DFT results

theta-alumina, defect pair of a hafnium-for-aluminum substitution and a hafnium-for-aluminum substitution, charge +1, spin 1/2, on the Al site with 6 O at a mean 1.93 Å and the Al site with 6 O at a mean 1.93 Å, about Cs symmetry, nucleus: O with 1 Al at 1.74 Å and 2 Hf at 2.07 Å, 2.07 Å from the atom with the most spin by PBEsol on HSE06 geometries -> ¹⁷O hyperfine coupling (Axx + Ayy + Azz)/3 3.92 MHz, electron–nuclear dipolar coupling constant T for ¹⁷O (A∥ = A_iso + 2T) -7.71 MHz, e²qQ/h for ¹⁷O -1.43 MHz, local spin population from Voronoi analysis 0.087 electrons
Ga2O3 (amorphous), O atom (neighbours Ga at 1.86 Å (which has 4 O), Ga at 1.90 Å (5 O), Ga at 2.02 Å (6 O)), defect-free quenched configuration #8, spectral broadening 1 eV, measured ZnO peak used as the energy calibration standard by LAK with a full core hole on r²SCAN geometries (remark: not checked against measurements; a learned potential made the glass) -> O K-edge XANES peak height (absolute cross section, peak 1 of 3) 1.17 Mb, absolute height of the 2nd of 3 peaks in the oxygen K-edge absorption spectrum 1.13 Mb, O K-edge XANES peak cross-section (peak 3 of 3) 0.34 Mb